r²SCAN run on AgMgRbTe2 (100) [I-4m2], 13.4 Å film (remark: doubtful: the cells may differ in a second way, such as a distortion that only some of them made, so their differences needn't come from the stated change) finished: surface energy = 0.34 J/m²
PBEsol run on KPF6 (11-20) [R-3], 14.6 Å film finished: surface energy = 0.07 J/m²
r²SCAN run on HfTi2Sb [Cmcm], (110) surface, 7.6 Å film finished: surface energy = 2.07 J/m²
LDA run on SrCrMn2F8 [Cmmm], (010) surface, 11.1 Å film (remark: not the ground state; doubtful: it includes the strain energy of another functional's geometry) finished: surface energy = 0.44 J/m²
PBEsol+D3(BJ) run on BiGaO4 (100) [Cmmm], 9.9 Å film (remark: doubtful: it includes the strain energy of another functional's geometry) finished: surface energy = 1.79 J/m²
r²SCAN+SOC run on IrLaGe (11-20) [P63/mmc], 8.5 Å film (remark: doubtful: it includes the strain energy of another functional's geometry) finished: surface energy = 1.27 J/m²
PBEsol run on Co [R-3m], (0001) surface, 6.7 Å film finished: surface energy = 2.59 J/m²; vs experiment: Co (phase not stated): mean surface energy = 2.282 J/m² (high temperature, printed temperature unit doubtful)
SevenNet-l3i5 (machine-learned potential) run on ZnCa2N2 (100) [I4/mmm], 5.3 Å film finished: surface energy = 1.09 J/m²
PBEsol run on Mo3Nb2 (100) [C2/m], 19.4 Å film finished: surface energy = 2.94 J/m²
PBEsol run on Sn4AuRb3 (001) [Pmmn], 13.1 Å film finished: surface energy = 0.44 J/m²
HISS run on Fe2BaSi2 (101) [I4/mmm], 11.4 Å film (remark: doubtful: it includes the strain energy of another functional's geometry) finished: surface energy = -1.41 J/m²
LDA run on NaCl-type NpAs (001), 8.6 Å film (remark: doubtful: it includes the strain energy of another functional's geometry) finished: surface energy = 1.22 J/m²